DFT results

| Compound | Symmetry | System | Theory | Remark | Result |
|---|---|---|---|---|---|
| MoSi2 | I4/mmm | Cu on Mo's site | PBEsol on r2SCAN geometries | not checked against measurements; may not be converged with the cell's size | solution energy (against bulk Cu and bulk Mo) 3.20 eV |
| interstitial Au in amorphous Ti<sub>37</sub>Al<sub>27</sub>C<sub>36</sub> | - | relaxed from the largest voids, site-averaged | RPBE on r2SCAN geometries | not checked against measurements; a learned potential made the glass | solution energy (against bulk Au) -0.34 eV |
| nickel monosilicide | Pnma, orthorhombic | Pd interstitial defect | PBEsol on r2SCAN geometries | not checked against measurements; it pushes an atom of Ni off its site | solution energy (against bulk Pd) 0.77 eV |
| interstitial metal atom, Bi, in organosilicate low-k dielectric (SiCOH) with [CH3]/[Si] = 2/3 | - | net charge 0, mean of per-cell minimum-energy sites | HSE06 on r2SCAN geometries | not checked against measurements; the glass is a bond-switching model | solution energy (against a free Bi atom) 0.20 eV |
| tungsten | Im-3m, cubic | B at a vacancy trap site, relative to the vacancy-free host, B adjacent to 5 W, B<sub>2</sub>H<sub>6</sub> as B source and H<sub>2</sub> as by-product | DFT-r2SCAN | not checked against measurements | solution energy (without zero-point energy) 3.03 eV; solution energy (with zero-point energy) 2.65 eV |
| cobalt | P6<sub>3</sub>/mmc, hexagonal | N interstitial defect, FM order, global-minimum site, CN(N–Co) = 6, N<sub>2</sub>(g) reference | PBEsol on rescaled RPBE geometries | the same calculation in RPBE missed its lab check on heats of solution | solution energy (without zero-point energy) 0.11 eV; solution energy (with zero-point energy from RPBE) 0.13 eV |
| nickel monoaluminide | Pm-3m, cubic | Pt atom occupying a Ni lattice site | PBEsol on r2SCAN geometries | not checked against measurements | solution energy (against bulk Pt and bulk Ni) -0.47 eV |
| an extra Rh atom in hydrogenated amorphous silicon nitride (SiN:H) with 20% H | - | charge +1, Fermi level at mid-gap, mean over cells' lowest sites | HSE06 on r2SCAN geometries | not checked against measurements; the glass is a bond-switching model; the glass settled further in some cells | solution energy (against a free Rh atom) -3.12 eV |
| a-SiOₓ, x = 1.75, with a single Zn interstitial | - | in charge state +2, E<sub>F</sub> = (E<sub>VBM</sub> + E<sub>CBM</sub>)/2, averaged over the most favourable site per cell | DD-PBE0 on r2SCAN geometries | not checked against measurements; the glass is a bond-switching model | solution energy (against a free Zn atom) 2.31 eV |
| interstitial Ru in amorphous AlN | - | in charge state +1, E<sub>F</sub> = (E<sub>VBM</sub> + E<sub>CBM</sub>)/2, averaged over the most favourable site per cell | DFT-r2SCAN | not checked against measurements; a learned potential made the glass | solution energy (against bulk Ru) 3.17 eV; solution energy (against a free Ru atom) -3.11 eV |
| Ga<sub>2</sub>O<sub>3</sub> (amorphous) | - | one H2 molecule, most favorable site in one cell, center to nearest glass atom 2.35 Å before insertion, shortest contact after insertion 2.37 Å for H–Ga | r2SCAN+rVV10 | not checked against measurements; a learned potential made the glass; bonds of the glass change; for the intact gas, which may also react with the glass | solution energy (from the free gas, negative if bound) 0.23 eV; zero-point correction to the solution energy 0.14 eV |
| Rh | Fm-3m | interstitial O, most stable site, O next to 4 Rh, O taken from H2O with release of H2 | RPBE on rescaled r2SCAN geometries | the same calculation in r2SCAN missed its lab check on heats of solution | solution energy (without zero-point energy) 3.79 eV; solution energy (with zero-point energy from r2SCAN) 3.61 eV |
| dinickel silicide | Pnma, orthorhombic | F bound to the Ni vacancy, the lowest of the inequivalent Ni sites, F next to 1 Si, including the vacancy's formation, F taken from HF with release of H2, removed Ni referred to the pure element | RPBE on rescaled r2SCAN geometries | not checked against measurements | solution energy (without zero-point energy) 3.23 eV; solution energy (with zero-point energy from r2SCAN) 3.17 eV |
| titanium disilicide | Fddd, orthorhombic | N bound to the Ti vacancy, N coordination: 2 Si, incl. E<sub>f</sub>(V_Ti) vs. elemental Ti, N source: N<sub>2</sub> gas | DFT-r2SCAN | not checked against measurements | solution energy (without zero-point energy) 4.06 eV; solution energy (with zero-point energy) 4.07 eV |
| tantalum mononitride | P-6m2, hexagonal | W atom occupying a Ta lattice site | RPBE on r2SCAN geometries | not checked against measurements | solution energy (against bulk W and bulk Ta) 1.62 eV |
| amorphous SiOCN with 11% H (modelled as Si40O40N18C10H14) | - | one Cl2 molecule, at one cell's lowest site, centred 3.25 Å from the nearest atom of the undisturbed glass, closest contact Cl to H 2.90 Å | PBE0-D3(BJ) on r2SCAN+rVV10 geometries | not checked against measurements; the glass is a bond-switching model; for the intact gas, which may also react with the glass | solution energy (from the free gas, negative if bound) -0.58 eV |
| antimony interstitial in hydrogenated SiCN glass, 39 at.% hydrogen | - | in charge state +1, E<sub>F</sub> = (E<sub>VBM</sub> + E<sub>CBM</sub>)/2, averaged over the most favourable site per cell | r2SCAN+rVV10 on r2SCAN geometries | not checked against measurements; the glass is a bond-switching model; the glass settled further in some cells | solution energy (against bulk Sb) 2.21 eV; solution energy (against a free Sb atom) -0.58 eV |
| low-density amorphous SiO<sub>2</sub> network | - | one triplet O2 molecule, energetically preferred site in one glass model, centered 3.13 Å from the nearest atom of the unperturbed network, closest approach O–O at 3.13 Å | r2SCAN+rVV10 | not checked against measurements; the glass is a bond-switching model; the search can miss sites where the gas takes an electron or reacts | solution energy (from the free gas, negative if bound) -0.24 eV; zero-point correction to the solution energy 0.01 eV |
| titanium mononitride | Fm-3m, cubic | Pd atom occupying a N lattice site, element-rich limits at μ<sub>i</sub> = μ<sub>i</sub>(pure element) or where a vacancy formation energy reaches zero, other compounds neglected | PBEsol on r2SCAN geometries | not checked against measurements | solution energy (Ti-rich, Pd from bulk Pd) 4.08 eV; solution energy (N-rich, Pd from bulk Pd) 6.62 eV |
| hydrogenated amorphous silicon carbonitride (SiCN:H) with 39% H (modelled as Si36N22C28H54) | - | one Kr atom, at one cell's lowest site, centred 2.37 Å from the nearest atom of the undisturbed glass, closest contact Kr to H 2.42 Å | PBE0-D3(BJ) on r2SCAN+rVV10 geometries | not checked against measurements; the glass is a bond-switching model | solution energy (from the free gas, negative if bound) -0.06 eV |
| tantalum monocarbide | Fm-3m, cubic | Al interstitial defect | optB86b-vdW on r2SCAN geometries | not checked against measurements | solution energy (against bulk Al) 8.01 eV |
| an extra Sb atom in amorphous Si2N2O | - | charge -1, Fermi level at mid-gap, mean over cells' lowest sites | HSE06 on r2SCAN geometries | not checked against measurements; a learned potential made the glass; the guest binds to a flaw of the glass in some cells; the glass settled further in some cells | solution energy (against a free Sb atom) 0.70 eV |
| Ti<sub>2</sub>CN | I4<sub>1</sub>/amd, tetragonal | H bound to the C vacancy, H with 6 NN Ti, one host atom moved: N_N → N_C, incl. E<sub>f</sub> of the vacancy, H relative to H<sub>2</sub>(g), removed C relative to pure C | PBEsol on rescaled r2SCAN geometries | not checked against measurements | solution energy (without zero-point energy) 0.19 eV; solution energy (with zero-point energy from r2SCAN) 0.21 eV |
| zirconium mononitride | Fm-3m, cubic | Ni interstitial defect | optB86b-vdW on r2SCAN geometries | not checked against measurements | solution energy (against bulk Ni) 5.76 eV |
| diniobium nitride | P-31m, trigonal | Si atom occupying a Nb lattice site | PBEsol on r2SCAN geometries | not checked against measurements | solution energy (against bulk Si and bulk Nb) 2.51 eV |
| Al3Sc | Pm-3m | Cl trapped at a vacancy of Sc, Cl next to 12 Al, including the vacancy's formation, Cl taken from Cl2 gas, removed Sc referred to the pure element | DFT-r2SCAN | not checked against measurements | solution energy (without zero-point energy) 3.29 eV; solution energy (with zero-point energy) 3.30 eV |
| titanium trialuminide | I4/mmm, tetragonal | Na atom occupying an Al lattice site, most favorable crystallographically distinct site | DFT-r2SCAN | not checked against measurements | solution energy (against bulk Na and bulk Al) 2.67 eV |
| Si<sub>32</sub>C<sub>16</sub>O<sub>48</sub>H<sub>32</sub> supercell representing OSG (SiCOH) with one CH<sub>2</sub> bridge per three oxygen bridges | - | one triplet O2 molecule, most favorable site in one cell, center to nearest glass atom 3.05 Å before insertion, shortest contact after insertion 2.65 Å for O–H | PBE0-D3(BJ) on r2SCAN+rVV10 geometries | not checked against measurements; the glass is a bond-switching model; the search can miss sites where the gas takes an electron or reacts | solution energy (from the free gas, negative if bound) -0.22 eV |
| pentatitanium trisilicide | P6<sub>3</sub>/mcm, hexagonal | Al atom occupying a Si lattice site | PBEsol on r2SCAN geometries | not checked against measurements | solution energy (against bulk Al and bulk Si) 1.57 eV |
| an extra In atom in amorphous Al3O3N | - | charge +2, Fermi level at mid-gap, mean over cells' lowest sites | HSE06 on r2SCAN geometries | not checked against measurements; a learned potential made the glass | solution energy (against a free In atom) -0.16 eV |
| interstitial Ca solute atom in hydrogen-containing amorphous silicon nitride (SiN:H, 20% H) | - | net charge 0, mean of per-cell minimum-energy sites | HSE06 on r2SCAN geometries | not checked against measurements; the glass is a bond-switching model; the guest binds to a flaw of the glass in some cells | solution energy (against a free Ca atom) -3.78 eV |
| tungsten disilicide | I4/mmm, tetragonal | Al interstitial defect | PBEsol on r2SCAN geometries | not checked against measurements; may not be converged with the cell's size; it pushes an atom of Si off its site | solution energy (against bulk Al) 5.97 eV |